First-principles data

## bare Ru(0001), HfCl4 adsorbed on a full inhibitor layer of thiophene (bound by thiophene → C4H4S*; 2.5 per nm²), 1.57 nm² cell, gas at 10 Pa
transition-state theory on r2SCAN+rVV10 results
remark: not checked against measurements; with estimated vibrations
log10 of the equilibrium site occupancy (fraction of sites) by the intact molecule at 250 °C, neglecting reactions: -3.0

## clean tungsten (110) surface, Mo(CO)6 adsorbed on a full inhibitor layer of (dimethylamino)trimethylsilane (bound by SiMe3(NMe2) → SiC5H14N* + ½ H2; 2.0 per nm²), lateral cell area 1.48 nm², under 10 Pa of gas
transition-state theory on optB88-vdW//r2SCAN+rVV10 results
remark: not checked against measurements; it binds more strongly between the inhibitors; with estimated vibrations
log10 of the equilibrium site occupancy (fraction of sites) by the intact molecule at 250 °C, neglecting reactions: -7.5

## β-Si3N4(0001) with mixed OH/NH termination (6.0 and 6.0 groups per nm², respectively), tricarbonyl(trimethylenemethane)ruthenium adsorbed, lateral cell area 1.50 nm², under 10 Pa of gas
transition-state theory on ωB97M-V//r2SCAN+rVV10 results
remark: not checked against measurements; the slab has a lower form
log10 of the equilibrium site occupancy (fraction of sites) by the intact molecule at 250 °C, neglecting reactions: -7.4

## clean copper (111) surface, tricarbonyl(2,3-dimethylbutadiene)ruthenium adsorbed on a full inhibitor layer of pyridine (bound by pyridine → C5H4N* + ½ H2; 4.7 per nm²), less one molecule per cell,, lateral cell area 1.48 nm², under 10 Pa of gas
transition-state theory on rev-vdW-DF2//r2SCAN+rVV10 results
remark: not checked against measurements; with estimated vibrations
log10 of the equilibrium site occupancy (fraction of sites) by the intact molecule at 250 °C, neglecting reactions: -8.0

## amorphous SiO2 with 4.1 OH per nm², MoO2Cl2 adsorbed on a full inhibitor layer of butyl(dimethylamino)dimethylsilane (bound by SiMe2(nBu)(NMe2) + H* → SiC6H15* + C2H7N; 2.1 per nm²), less one molecule per cell,, 1.45 nm² cell, gas at 10 Pa
transition-state theory on rev-vdW-DF2//r2SCAN+rVV10 results
remark: not checked against measurements; one patch of a glass that a learned potential made; the slab has a lower form; with estimated vibrations
log10 of the equilibrium site occupancy (fraction of sites) by the intact molecule at 400 °C, neglecting reactions: -9.4

## clean TiN(100), (benzene)(1,3-cyclohexadiene)ruthenium adsorbed, lateral cell area 1.16 nm², under 10 Pa of gas
transition-state theory on optB88-vdW//r2SCAN+rVV10 results
remark: not checked against measurements; the adsorbed molecule has a nearly broken bond
log10 of the equilibrium site occupancy (fraction of sites) by the intact molecule at 250 °C, neglecting reactions: -3.8

## amorphous HfO2 with 6.7 OH per nm², methylsilane adsorbed, 1.19 nm² cell, gas at 10 Pa
transition-state theory on optB88-vdW//r2SCAN+rVV10 results
remark: not checked against measurements; one patch of a glass that a learned potential made
log10 of the equilibrium site occupancy (fraction of sites) by the intact molecule at 250 °C, neglecting reactions: -6.0

## amorphous Al2O3 with 7.2 OH/nm², MoCl5 adsorbed on a full inhibitor layer of bis(dimethylamino)dimethylsilane (bound by SiMe2(NMe2)2 + H* → SiC4H12N* + C2H7N; 1.8 per nm²), less one molecule per cell,, lateral cell area 1.11 nm², under 10 Pa of gas
transition-state theory on rev-vdW-DF2//r2SCAN+rVV10 results
remark: not checked against measurements; one patch of a glass that a learned potential made; the slab has a lower form; with estimated vibrations
log10 of the equilibrium site occupancy (fraction of sites) by the intact molecule at 400 °C, neglecting reactions: -2.6